First-principles data

Crystal	Space group	Case	Method	Remark	Result
RuSi	Pm-3m	La on the Ru site, chemical potentials bounded by the elemental phases or spontaneous vacancy formation, competing compounds not considered	PBEsol on r2SCAN geometries	not checked against measurements	solution energy (Ru-rich, La from bulk La) 5.29 eV; solution energy (Si-rich, La from bulk La) 4.37 eV
ligand-exchange pathway from WO2Cl2 + BBr3 to WO2BrCl + BBr2Cl in the gas phase	-	-	ωB97M-V//ωB97X-D3(BJ)	not checked against measurements	transition-state enthalpy at 298 K (relative to the separated reactants, singlet path, step 1 of 2) 30.6 kJ/mol